DFT results

crystal & space group & case & method & result & experimental value \\
\hline
tetragonal F4 Fe1 K1 Na1 & I4mm & +1% strain applied along the [001] axis & GGA-PBEsol & max. atomic spin moment m$_{s}$ 3.244 μ_B; elastic strain energy 0.324 meV atom⁻¹; tension-positive uniaxial stress 0.704 GPa & - \\
8H-SiC & P6$_{3}$mc & -1% strain applied along the [1-100] axis & HSE06@PBE & theoretical E$_{g}$ (direct) 3.864 eV & unstrained SiC (cubic, F-43m): smallest direct gap 6.0 eV (300 K) \\